At the r²SCAN level, Sr3Zn2In9 (Immm) shows a product of resistivity and electron mean free path along the least favourable axis of 23.7 ×10⁻¹⁶ Ω m².

According to r²SCAN, V4W5Mo (P4/mmm) has a product of resistivity and electron mean free path along the least favourable axis of 9.96 ×10⁻¹⁶ Ω m².

At the r2SCAN+rVV10 level, Y6IrSb2 (P-62m) shows a product of resistivity and electron mean free path along the least favourable axis of 66.4 ×10⁻¹⁶ Ω m² and a degree of transport spin polarisation of 44 %.

According to r²SCAN, Mo2CoB2 (Immm, orthorhombic) has a product of resistivity and electron mean free path along the least favourable axis of 13.9 ×10⁻¹⁶ Ω m².

According to r²SCAN, YHfSi (P4/nmm, tetragonal) has a product of resistivity and electron mean free path along the least favourable axis of 54.3 ×10⁻¹⁶ Ω m² and a degree of transport spin polarisation of -5 %.

According to r²SCAN, Sr2ScPd7P3 (I-4m2) has a product of resistivity and electron mean free path along the least favourable axis of 137 ×10⁻¹⁶ Ω m².

At the r²SCAN level, La2Au5Al8Si2 (Cmmm, orthorhombic) shows a product of resistivity and electron mean free path along the least favourable axis of 34.9 ×10⁻¹⁶ Ω m².

At the r²SCAN level, Mg2Ir2Ga (Immm, orthorhombic) shows a product of resistivity and electron mean free path along the least favourable axis of 27.6 ×10⁻¹⁶ Ω m².